DFT results

[harmonic transition-state theory on optB88-vdW//rev-vdW-DF2] the reaction BHBr2* → BHBr* + Br* on Mo(321) (remark: the same calculation in rev-vdW-DF2 missed its lab check on barriers): log10 k_fwd (s⁻¹) at 200 °C = 12.6, log10 k_fwd (s⁻¹) at 300 °C = 12.6, log10 k_fwd (s⁻¹) at 400 °C = 12.6, lg(k_rev/s⁻¹) at 300 °C, site-normalised, unit coverages = 2.3, log10 of the reaction probability per incident gas molecule at 300 °C = 0.0
[harmonic transition-state theory on rev-vdW-DF2] CH2C(O)CHC(CH)O* fragmentation step giving CH2C(O)CHCO* + CH* on an Rh(111) slab (remark: this method missed its lab check on barriers): log10 k_fwd (s⁻¹) at 200 °C = 7.8, log10 k_fwd (s⁻¹) at 300 °C = 8.7, log10 k_fwd (s⁻¹) at 400 °C = 9.4, lg(k_rev/s⁻¹) at 300 °C, site-normalised, unit coverages = 2.7
[harmonic transition-state theory on optB88-vdW//rev-vdW-DF2] reaction Al(Me-amd)(CH3)* → Al(CH3)* + Me-amd* on Ru(10-11), Me-amd: N,N'-dimethylacetamidinate (remark: the same calculation in rev-vdW-DF2 missed its lab check on barriers): log10 k_fwd (s⁻¹) at 200 °C = 9.2, log10 k_fwd (s⁻¹) at 300 °C = 9.9, log10 k_fwd (s⁻¹) at 400 °C = 10.3, lg(k_rev/s⁻¹) at 300 °C, site-normalised, unit coverages = 7.0
[harmonic transition-state theory on optB88-vdW//rev-vdW-DF2] CH* + O* → OH* + C* on the Ir(211) surface (remark: the same calculation in rev-vdW-DF2 missed its lab check on barriers): common logarithm of the rate constant of the forward reaction in s⁻¹ per site, at 200 °C and unit coverages = -1.2, common logarithm of the rate constant of the forward reaction in s⁻¹ per site, at 300 °C and unit coverages = 1.3, common logarithm of the rate constant of the forward reaction in s⁻¹ per site, at 400 °C and unit coverages = 3.0, lg(k_rev/s⁻¹) at 300 °C, site-normalised, unit coverages = 4.4